At the GW (G₀W₀@r²SCAN) level, Mg₂Cs₂PSb (space group P4mm) shows a calculated Eg^dir of 2.053 eV.